formula, space group, functional, (ρλ)_ab [10⁻¹⁶ Ω m²], ρλ along the c-axis [10⁻¹⁶ Ω m²], isotropic Poisson ratio (VRH), longitudinal wave velocity of the polycrystalline aggregate [km/s], aggregate shear-wave velocity V_S [km/s], elastic-constant Debye temperature T_D [K]
Pt2Zn2Ga, P-3m1, PBEsol, 8.391, 11.50, 0.386, 4.058, 1.748, 233.5